Computed values

TiNbCr4 (space group F-43m)
functional: r2SCAN
Im ε_inter at ħω = 0.5 eV: 18
Im ε_inter at ħω = 0.75 eV: 25
Im ε_inter at ħω = 1 eV: 32
Im ε_inter at ħω = 1.25 eV: 39
Im ε_inter at ħω = 1.5 eV: 42
Im ε_inter at ħω = 2 eV: 51